Computed values

Formula & System & Theory & Remark & Ga 2p core-level binding energy shift relative to the Ga average in the defect-free film [eV] \\
\hline
amorphous InGaZnO4 of low density (5.24 g/cm³) & Ga atom (neighbours O at 1.81, 1.82, 1.90 and 1.90 Å; nearest metal Ga at 2.98 Å), defect-free, quenched sample 5 & r2SCAN ΔSCF & not checked against measurements; a learned potential made the glass & 0.02 \\